Calculated properties

hexagonal AuAg3 (#194) by LDA (VWN) (remark: doubtful) → DOS near EF (about ±0.2 eV) 0.311 states/eV per atom
trigonal TaMoN2 (#156), +1% [0001] uniaxial strain by PBEsol → volume per atom 10.3 Å³/atom